Computed values

| Compound | Space group | Case | Method | Remark | Result |
|---|---|---|---|---|---|
| Sn3GeO8 | Pmmm | - | DFT-r2SCAN | - | lattice constant a 3.133 Å; lattice constant b 6.596 Å; lattice constant c 6.663 Å |
| LaMn2BSi2 | P4/mmm | Ga incorporated on the Si sublattice (Ga_Si), sublattice concentration 1/8 | MACE-MPA-0 (machine-learned potential) | - | substitution energy 0.39 eV |
| TiNb3C3 (11-20) surface | R3m | 7.7 Å thick film | DFT-r2SCAN | - | mean distance to the nearest neighbour 2.075 Å; distance between the film's outermost nuclei 6.239 Å; shortest distance between two atoms 1.988 Å |
| Mg3Rh3In | R-3m | Ir incorporated on the Rh sublattice (Ir_Rh), sublattice concentration 1/12 | MACE-MPA-0 (machine-learned potential) | - | substitution energy 0.45 eV |
| VPt2Pd6 | Fmmm | neutral missing Pt atom (Va_Pt), pure-element reservoirs, 27-atom supercell | r²SCAN+SOC | doubtful: it includes the strain energy of another functional's geometry | defect formation energy 1.27 eV |
| NbV5IrAu | Pmm2 | - | SOGGA | - | energy of formation -0.26 eV/atom |
| YNiGe | Pnma | - | SCAN+rVV10 | - | density of states within about 0.4 eV of the Fermi level 0.531 states/eV per atom |
| Sc5In3N8 | P4mm | - | TASK | - | calculated widest gap near the Fermi level 0.997 eV; calculated gap between filled and empty levels 0.997 eV |
| La8AsP3Te4 | R-3m | neutral missing La atom (V_La) (next to 3 P and 3 Te), pure-element reservoirs, 32-atom supercell | DFT-r2SCAN | - | defect formation energy 3.57 eV |
| MgSc2Zn (110) surface | P4mm | 8.9 Å thick film | HSEsol | - | calculated band gap 0.00 eV |
| BaIr8P4 | I4/m | - | DFT-r2SCAN | - | lattice constant a 10.39 Å; lattice constant c 3.960 Å; density 13.98 g/cm³; mean distance to the nearest neighbour 2.360 Å; shortest distance between two atoms 2.221 Å |
| Zr3Pt2PdAlIn2 | Amm2 | - | DFT-PBEsol | - | energy of formation -0.86 eV/atom |
| TiIr2 | Cmmm | - | vdW-DF | - | density of states within about 0.2 eV of the Fermi level 0.658 states/eV per atom |
| SrO3 (100) surface | Aea2 | 17.6 Å thick film | DFT-HSE06 | - | calculated band gap 4.35 eV |
| BaMgAgGa | R3m | neutral Mg on the Ag site (Mg_Ag), 32-site supercell | DFT-r2SCAN | - | mean outward shift of the defect site's first shell of neighbours 0.032 Å; largest shift of a host atom 0.205 Å |
| Fe4Co4Ni5 | I4/m | neutral missing Co atom (V_Co), pure-element reservoirs, 26-atom supercell | MACE-MPA-0 (machine-learned potential) | - | defect formation energy 1.65 eV |